First-principles data

UGe<sub>3</sub> (space group Pm-3m), (1 1 1) slab, slab thickness = 9.6 Å by r²SCAN+SOC -> workfunction 4.07 eV
Ta<sub>3</sub>GeSi<sub>5</sub> (space group C2), (0 0 1) slab, slab thickness = 6.6 Å by PBEsol -> workfunction 4.29 eV
InZnLaMg (space group F-43m), (1 1 0) slab, slab thickness = 7.7 Å by HSEsol -> workfunction 3.85 eV
AlZn (space group P4/mmm), (1 1 0) slab, slab thickness = 7.9 Å by r²SCAN -> workfunction 4.58 eV
MgPtAgGa (space group F-43m), (110) surface, 6.7 Å film by PBEsol -> workfunction 4.36 eV
BaSrIn (space group F-43m), (110) surface, 8.6 Å film by PBEsol -> workfunction 2.79 eV
AgPdSrBa (space group F-43m), (1 1 0) slab, slab thickness = 13.5 Å by HSE06 -> workfunction 2.15 eV
CrW<sub>3</sub>B<sub>4</sub> (space group Imm2), (0 1 0) slab, slab thickness = 7.7 Å by r²SCAN (remark: doubtful) -> workfunction 4.67 eV